First-principles data

At the LDA on r2SCAN+rVV10 geometries level, a free-standing (101) film of 6 cation layers cut from tetragonal (P42/nmc) ZrO2 (indexed on a 3.6 × 3.6 × 5.2 Å cell, bare, doped with 1 Be for Zr and 1 O vacancy per 45 Å² cell, dopants in the second cation layer) (remark: the same calculation in r2SCAN+rVV10 missed its lab check; the doped film is only metastable; the doped film is only metastable with the dopants in the middle) shows an E_seg(Be) vs. slab center, negative means segregation is favored of -1.105 eV per Be.